DFT results

At the rev-vdW-DF2 level, CCHCHCHCC* → CCCHCHCC* + H* on Mo(111) shows a C-H distance in the transition state (breaking bond) of 1.44 Å, a magnitude of the transition state's imaginary frequency (rigid slab) of 683 cm-1, a net Bader charge on the adsorbate in the transition state of -2.97 e and a zero-point correction to the forward barrier of -0.21 eV.

According to scalar-relativistic MP2, an isolated neutral Fe–Tc atom pair (lowest electronic state found, relative to the separate atoms) (remark: not checked against measurements) has an interaction energy (0.3 Å apart) of 7323.0 eV, an interaction energy (0.35 Å apart) of 4898.8 eV, an interaction energy (0.4 Å apart) of 3412.9 eV, an interaction energy (0.45 Å apart) of 2436.3 eV, an interaction energy (0.5 Å apart) of 1782.2 eV and an interaction energy (0.6 Å apart) of 988.8 eV.

According to r2SCAN-D4//PBE0-D3(BJ), the gas-phase reaction Pt(CH2CHCH2)2 → Pt + CH2CHCH2CH2CHCH2 (remark: not checked against measurements; spin-orbit coupling is treated only roughly; a ground state's spin is unsure) has a reaction enthalpy at 298 K of 405.1 kJ/mol.

According to r2SCAN ΔSCF on r2SCAN+rVV10 geometries, a surface Al atom (bonded to 5 O; 1.5 Å below the adsorbate-free surface's top heavy atom) beside reacted CF2 (split into CF (on Al and O) and F (on Al)) on clean α-Al₂O₃(0001) surface (coverage 0.73 per nm²) (remark: its lab check passed, but had no case like this; its calibration, in a metal, may not carry over; other products may be lower) has a core-level Al 2p3/2 binding energy (from the vacuum level of the adsorbate-free surface, calibrated to one measured line) of 79.01 eV.

According to HSE06 ΔSCF on r2SCAN geometries, a Zn atom (neighbours O at 1.88, 1.97, 1.98 and 2.05 Å; nearest metal Zn at 2.78 Å) in amorphous phase of In-Ga-Zn-O with 3:1:2 cation stoichiometry (defect-free, quenched sample 2) (remark: not checked against measurements; a learned potential made the glass) has a core-level Zn 2p binding-energy shift (relative to its element's mean in the defect-free film) of -0.07 eV.

According to HSE06 (partly with r2SCAN force constants) + T-matrix and Boltzmann transport, the Zn_Zr defect in monoclinic zirconia in P2₁/c (charge -2, no free-carrier scattering, 1e20 defects/cm³, averaged over directions) (remark: the same calculation in r2SCAN missed its lab check on dopants that give free carriers; the defect's scattering is probably a little low; the host's anharmonic force constants fit less well than usual) has a lattice thermal conductivity at 300 K (free paths limited by boundaries to 20 nm) of 4.37 W/(m K), a lattice thermal conductivity at 300 K (free paths limited by boundaries to 100 nm) of 6.07 W/(m K) and a lattice thermal conductivity at 300 K (free paths limited by boundaries to 1000 nm) of 7.97 W/(m K).

According to r2SCAN meta-GGA, a Ga atom (bonded to 5 O; 3.42 Å from the defect) at interstitial H (charge -1; as a hydroxyl; nearest metals Ga at 2.3 Å, Ga at 2.6 Å, In at 2.9 Å, Ga at 2.9 Å and Zn at 3.0 Å) in amorphous InGaZnO4 (cooled at 270 K/ps) (remark: such values missed their lab check; a learned potential made the glass; metals trap two of the electrons, and in HSE06 such forms are almost never as stable as charge +1; includes a lasting rearrangement of the glass) has a quadrupole coupling C_Q of ⁷¹Ga of 15.5 MHz and a field-gradient asymmetry η of 0.45.

According to HSE06 on r2SCAN geometries, an O atom (bonded to 4 In; 3.07 Å from the defect) at interstitial H (charge +1; as a hydroxyl; nearest metals In at 2.6 Å, In at 2.6 Å, In at 2.6 Å, In at 3.1 Å and In at 3.5 Å) in amorphous In₂O₃ (remark: such values missed their lab check; a learned potential made the glass) has a quadrupole coupling C_Q of ¹⁷O of -2.42 MHz.

At the DFT (PBEsol) level, the band of the O-H stretch of hydrogen-bonded OH bonded to two Hf (3 modes per cell) on hydroxylated monoclinic HfO2(-111), with 2.3 terminal OH and 2.3 bridging OH per nm² (1.3 nm² cell) (remark: not checked against measurements) shows an infrared intensity (per cell, field normal to the surface) of 140 km/mol.

According to ωB97M-V/SMD//B3LYP-D4, the aqueous cleavage of the Al-N bond of Al(OH)2(H2O)-NHAl(OH)2(H2O) (a cluster model of AlN) by HBr (3 further explicit waters, etchant at 1 mol/L, its parts already together, direct path with no adduct) (remark: this method missed its lab check; the metal has fewer neighbors than in many solids, so may react far more easily than its film; the metal may hold too few waters; ωB97M-V's barriers on metals are below measured ones; forms with a further bridge, which can be much lower, were left out) has a gas-phase electronic part of the Gibbs energy barrier at 25 °C of 41.8 kJ/mol, a continuum solvation part of the Gibbs energy barrier at 25 °C of 42.3 kJ/mol, a zero-point part of the Gibbs energy barrier at 25 °C of -13.6 kJ/mol, a thermal enthalpy part of the Gibbs energy barrier at 25 °C of 2.1 kJ/mol and an entropic (-TΔS) part of the Gibbs energy barrier at 25 °C of -4.6 kJ/mol.

According to r2SCAN on r2SCAN+rVV10 geometries, one NO molecule in a-SiN:H ([H] = 20 at.%, cell composition Si₄₄N₆₂H₂₆) (at one cell's lowest site, centred 2.2 Å from the nearest atom of the undisturbed glass, closest contact N to H 2.25 Å) (remark: not checked against measurements; the glass is a bond-switching model; the search can miss sites where the gas takes an electron or reacts) has a solution energy (from the free gas, negative if bound) of 0.13 eV.

According to optB88-vdW//r2SCAN+rVV10, an inhibitor layer of butylamine (bound by BuNH2 → C4H10N* + ½ H2) on bare (111) face of copper (1.48 nm² cell) (remark: r2SCAN+rVV10 missed its lab check on layers' densities and losses; the full layer is unfavourable at 200 °C and 100 Pa) has a saturation coverage (until sites run out or further molecules gain over 0.5 eV less than the first) of 6.1 molecules per nm².

At the r2SCAN-D4//ωB97X-D3(BJ) level, the gas-phase dissociative electron attachment e⁻ + Sc(OMe)3 → Sc(OMe)2 + OCH3⁻ (remark: not checked against measurements) shows a thermochemical threshold energy at 0 K of 3.29 eV.

According to ωB97M-V//ωB97X-D3(BJ), gaseous Rh(EtCp)2 (name: bis(ethylcyclopentadienyl)rhodium) has a ground-state spin multiplicity of 2.

At the RPBE level, rhodium shows a lattice constant a of 3.854 Å. Experimentally, it has a = 3.804 Å (fcc, 298 K).

At the r2SCAN ΔSCF on r2SCAN+rVV10 geometries level, a C atom (bonded to 3 H and C; one of 3 alike) of intact adsorbed tBuCOOH on dehydrated amorphous SiO₂ with strained, exposed Si sites and 1.4 free OH/nm² (coverage 0.69 per nm²) (remark: not checked against measurements; one small patch, and a learned potential made the glass; the surface is metastable, as it has a lower form; at best metastable, as a reacted form is lower) shows a core-level C 1s binding-energy shift (relative to C bonded to 3 H and C in gaseous tBuCOOH) of 0.52 eV, an initial-state part of the C 1s shift (relative to C bonded to 3 H and C in gaseous tBuCOOH) of 1.03 eV and a final-state (screening) part of the C 1s shift (relative to C bonded to 3 H and C in gaseous tBuCOOH) of -0.51 eV.

According to RPBE//r2SCAN+rVV10, the etch reaction GaF3(s) + 2 HI(g) → GaFI2(g) + 2 HF(g) of bulk solid GaF₃ in R-3c (remark: only r2SCAN+rVV10 has a lab check's verdict) has an overall reaction energy per atom removed of -0.05 eV.

According to CCSD(T)//ωB97X-D3(BJ), bond scission in a free Zn(SH) molecule yielding Zn and SH (remark: not checked against measurements) has a bond dissociation energy at 0 K of 1.21 eV.

At the r2SCAN meta-GGA level, In on Si's site next to interstitial F in diamond cubic Si in Fd-3m (in its lowest form at each charge) shows a lowest principal value of the elastic dipole (positive if it expands the crystal) (charge 0) of 10.5 eV, a middle principal value of the elastic dipole (positive if it expands the crystal) (charge 0) of 11.9 eV and a highest principal value of the elastic dipole (positive if it expands the crystal) (charge 0) of 19.8 eV.

At the LDA on r2SCAN+rVV10 geometries level, a RuO₂(110)/BaTiO₃(001)/RuO₂(110) capacitor (P4mm film, O-terminated electrodes) under short-circuit conditions (11 cation planes thick, ending in BaO, rutile RuO2 strained to fit the film, single domain) (remark: the same calculation in HSE06 missed its lab check; an interface reacted; sensitive to spin) shows an electron barrier (interface that the polarization points away from) of 0.55 eV, an electron barrier (interface that the polarization points toward) of 0.48 eV, a hole barrier (interface that the polarization points away from) of 1.20 eV and a hole barrier (interface that the polarization points toward) of 1.28 eV.

At the DD-PBE0 on HSE06 geometries level, the Asᵢ defect in gallium arsenide (charge 0, spin 1/2, about Cs symmetry, nucleus: As with 4 Ga at 2.44 to 2.48 Å, 3.24 Å from the atom with the most spin, mean of 2 alike) (remark: the isotropic part lacks core polarization) shows an isotropic ⁷⁵As hyperfine coupling a of 132 MHz and an axial ⁷⁵As hyperfine coupling b (A∥ = a + 2b) of 10.8 MHz.

According to TASK, an O-vacancy defect with H and F added, near the a-Al₂O₃/a-InGaZnO₄ heterointerface (0.4 Å into the amorphous Al2O3 from interface 2) (remark: one site in one model; shallow levels aren't counted; includes a wider rearrangement of the stack) has a stable charge with the Fermi level at the VBM of amorphous InGaZnO4 of 2 e and a stable charge with the Fermi level at the CBM of amorphous InGaZnO4 of 0.00 e.

According to PBE0-D3(BJ)//ωB97X-D3(BJ), the gas-phase dissociation CH2=CF → CH2C + F (parent molecule: 1-fluorovinyl radical) (remark: not checked against measurements) has a bond dissociation energy at 0 K of 4.16 eV.

At the r2SCAN + transition-state theory with r2SCAN vibrations level, the Cu vacancy on Al/Cu-terminated D513 Cu2Al3(10-10) (ideal cut, lowest-energy termination) (remark: this method missed its lab check on pure metals' adatoms; its lowest form is Cu vacancy plus Al on Cu's site plus Cu on Al's site; this ideal face wouldn't be stable in equilibrium) shows a log10 of the defect's own diffusion coefficient in cm²/s at 300 °C (across [010]) of -12.0.

According to r2SCAN ΔSCF on r2SCAN+rVV10 geometries, a C atom (in C2H6Si; bonded to 3 H and Si; one of 2 alike) of the adsorbed product of the step SiMe3* → SiMe2* + Me* (earlier: SiMe3(NMe2) dissociates at its bond to NMe2) on adsorbate-free Al (111) facet (coverage 0.91 per nm²) (remark: its lab check passed, but had no case like this; the product may have lower forms) has a core-level C 1s binding energy (from the Fermi level, calibrated to one measured line) of 283.86 eV.

According to DLPNO-CCSD(T)/CBS//B3LYP-D4 plus ωB97M-V/SMD solvation, the aqueous reaction HF + H10N6OSi4 (SMILES O[Si]12N[SiH]3N[SiH](N[SiH](N3)N1)N2) → H11FN6OSi4 (SMILES N[SiH]1N[SiH]2N[SiH](N1)N[Si](O)(F)N2) (undissociated molecules at 1 mol/L in pure water, no explicit solvent) (remark: checked against only a few measurements; the continuum hydrates HF too weakly) has a Gibbs energy of reaction at 25 °C of -124.2 kJ/mol.

At the DFT-LDA level, (Sc, Ta)-codoped t-HfO₂ (P42/nmc) with dopants on 3.12% and 3.12% of cation sites, respectively (stress-free, one quasi-random Hf30ScTaO64 cell) (remark: not checked against measurements) shows a shortest edge of the pseudocubic cell of 4.999 Å, a middle edge of the pseudocubic cell of 5.001 Å and a longest edge of the pseudocubic cell of 5.100 Å.

At the ωB97M-V//ωB97X-D3(BJ) level, gaseous TeO2F⁺ (rearranged, cation of: fluorodioxotellurium) shows a ground-state spin multiplicity of 1.

At the PBE0-D3(BJ)//ωB97X-D3(BJ) level, the gas-phase abstraction HfI4 + H → HfI3 + HI (remark: the same calculation in ωB97M-V missed its lab check on transition metals' reaction enthalpies; strong spin-orbit coupling is left out) shows a reaction enthalpy at 298 K of 60.1 kJ/mol.

At the r2SCAN+rVV10//rev-vdW-DF2 level, V8C7 in P4332 (remark: not checked against measurements) shows a harmonic free energy of formation at 200 °C of -0.657 eV/atom, a harmonic free energy of formation at 300 °C of -0.651 eV/atom and a harmonic free energy of formation at 400 °C of -0.646 eV/atom.

According to DFT (PBEsol), the band of the Si-H stretch of SiH bonded to two Ge (one mode per cell) at the reacting site after the step Cl* + H* → HCl(g) (with both atoms from the first of two neighbouring top atoms that aren't dimerised (SiH-Cl and SiH-H); each site atom also has an outer H) on otherwise H-covered Ge(001)-2×1, with its top layer of Si (2.6 nm² cell) (remark: the product may have lower forms) has a harmonic wavenumber of 2094 cm-1.

According to RPBE, the La adatom on LaSi₂(001) (ThSi₂-type, Si-terminated) (ideal cut, lowest-energy termination) (remark: the same calculation in r2SCAN missed its lab check on pure metals' adatoms; no saddle was resolved above the path's highest minimum; the saddle point is unconfirmed; this ideal face wouldn't be stable in equilibrium) has a migration barrier (along the slower of two perpendicular surface axes) of 0.43 eV, an activation energy of diffusion, formation plus migration (along the slower of two perpendicular surface axes, stoichiometric crystal at 300 °C) of 2.34 eV, a migration barrier (along the faster of two perpendicular surface axes) of 0.44 eV and an activation energy of diffusion, formation plus migration (along the faster of two perpendicular surface axes, stoichiometric crystal at 300 °C) of 2.35 eV.